Computed values

DFT-LDA run on MnCoS (space group No. 216) finished: D(E) averaged from about 0.2 eV below to about 0.2 eV above EF = 0.617 states/eV per atom, Fermi-surface average of vF = 2.481 10⁵ m/s, spin polarisation near the Fermi level = 97.94 %, maximum spin magnetic moment on a single atom = 3.058 μ_B
TPSS run on MnCo (space group No. 187) finished: D(E) averaged from about 0.2 eV below to about 0.2 eV above EF = 1.305 states/eV per atom, Fermi-surface average of vF = 3.169 10⁵ m/s